Computed values

SrCuGe (space group P6<sub>3</sub>/mmc, hexagonal) / HSE06 (remark: doubtful: it includes the strain energy of another functional's geometry) / E<sub>f</sub>: -0.41 eV/atom